When TiMoGe4 (F222) is calculated with r2SCAN, the mean atomic volume is 15.5 A^3/atom.
We ran r2SCAN on stannite-type Cu2HgSiTe4 and found that its mean atomic volume is 28.0 A^3/atom.
We ran r2SCAN on CaMn2Bi2 (P21/m) (remark: not the ground state) and found that its enthalpy of formation is -0.35 eV per atom.
We ran r2SCAN on the (101) surface of MoRu3Si2 (P4/mmm) (11.0 Å film) and found that its mean nearest-neighbour distance is 2.463 angstrom, its distance between the top and bottom atomic planes of the slab is 9.870 angstrom and its shortest nearest-neighbor distance is 2.378 angstrom.
When the (10-11) surface of Ag2Al3 (R-3m) (7.6 Å film) is calculated with r2SCAN+D4, the E_vac − E_F is 4.30 eV.
We ran r2SCAN+rVV10 on Ir4Pd5 (I4/mmm) and found that its mean atomic volume is 14.3 A^3/atom.
When a neutral Pd vacancy in Ti4Fe3Pd (P4/mmm) (32-atom cell) is calculated with r2SCAN+rVV10 (remark: doubtful), the density of states within about 0.4 eV of the Fermi energy is 0.728 states/eV per atom, the spin polarization near the Fermi level is -11.81 %, the net magnetic moment of the simulation cell (spin only) is 4.365 μB and the highest spin moment of any atom is 1.891 μB.
When Ge2Sb4SeTe7 (Pm) is calculated with rev-vdW-DF2, the calculated highest occupied to lowest unoccupied eigenvalue gap is 0.153 eV.
When the (101) surface of Tl2SeBr6 (I4/m) (17.7 Å film) is calculated with HSE06, the calculated energy band gap is 2.74 eV.
When the (010) surface of PbBiO2F (P21/m) (7.7 Å film) is calculated with HSE06, the calculated lowest direct bandgap is 4.018 eV.
When the (10-10) surface of Ti3Ir2Ge3 (P-62m) (12.2 Å film) is calculated with optB88-vdW (remark: doubtful: it includes the strain energy of another functional's geometry), the surface energy is 2.06 J m⁻².
We ran PBEsol on the (001) surface of SrIr4Ga2Ge4 (I-42m) (13.4 Å film) and found that its density of states within about 0.2 eV of the Fermi energy is 0.356 states/eV per atom.
We ran PBEsol on Zn_Si (site 2 of 2) in SiO2 (P212121) (1 in 8) and found that its net magnetic moment of the simulation cell (spin only) is 2 μB and its highest spin moment of any atom is 0.278 μB.
When the (11-20) surface of Ba2AuO2I (R-3m) (10.8 Å film) is calculated with revTPSS, the ionisation energy is 3.82 eV.
When the (001) surface of ScPdSi (Pnma) (14.9 Å film) is calculated with r2SCAN, the mean nearest-neighbour distance is 2.564 angstrom, the distance between the top and bottom atomic planes of the slab is 13.50 angstrom and the shortest nearest-neighbor distance is 2.417 angstrom.
We ran r2SCAN on BaPdO3 (P63mc) and found that its m_e* is 1.46 m₀.